Calculated properties

22 nm of Si with 6×10²⁰ cm⁻³ As on 3×10¹⁸ cm⁻³ B, after 0.031 s at 1250 °C with 0.5 times the interstitials
functional: PBEsol
drive-in: 5.47 nm
sheet resistance: 256 Ω/sq
slope at the junction: 0.783 nm/decade
active dopant at the surface: 20.5 10¹⁹ cm⁻³